DFT results

- CuPdZrMg [F4̄3m, no. 216], (110) face, film 6.8 angstroms in thickness: r²SCAN mean nearest-neighbour distance 2.690 Å, film thickness (nucleus to nucleus) 4.591 Å, shortest interatomic distance d_min 2.619 Å
- SnPb₄SSe₄ [I4/m, no. 87], (100) face, film 9.5 angstroms in thickness: r²SCAN mean nearest-neighbour distance 2.803 Å, film thickness (nucleus to nucleus) 8.571 Å, shortest interatomic distance d_min 2.767 Å
- ordered PbSnS₀.₅Se₁.₅ [P4mm, no. 99], (110) face, film 6.0 angstroms in thickness: GGA-PBEsol mean nearest-neighbour distance 2.697 Å, film thickness (nucleus to nucleus) 2.881 Å, shortest interatomic distance d_min 2.655 Å
- LaCuNiGe2 [P4/nmm], (100) surface, 4.2 Å film: r²SCAN mean nearest-neighbour distance 2.463 Å, film thickness (nucleus to nucleus) 3.016 Å, shortest interatomic distance d_min 2.321 Å
- AlAg₂Sc₂ [Cmmm, no. 65], (110) face, film 8.4 angstroms in thickness: r²SCAN mean nearest-neighbour distance 2.780 Å, film thickness (nucleus to nucleus) 6.955 Å, shortest interatomic distance d_min 2.681 Å
- PtHf₃S₄Te₄ [P2/m, no. 10], nanosheet, 1 monolayer: r2SCAN+D3(BJ) mean nearest-neighbour distance 2.627 Å, out-of-plane distance between the outermost atoms 3.653 Å, length of lattice vector a 3.761 Å, lattice constant b 12.83 Å
- HgSe [Pmmn, no. 59], (100) face, film 10.8 angstroms in thickness: GGA-PBEsol mean nearest-neighbour distance 2.614 Å, film thickness (nucleus to nucleus) 9.081 Å, shortest interatomic distance d_min 2.554 Å
- PtFe₃ [P6₃/mmc, no. 194], (0001) face, film 10.6 angstroms in thickness: r²SCAN mean nearest-neighbour distance 2.599 Å, film thickness (nucleus to nucleus) 8.856 Å, shortest interatomic distance d_min 2.576 Å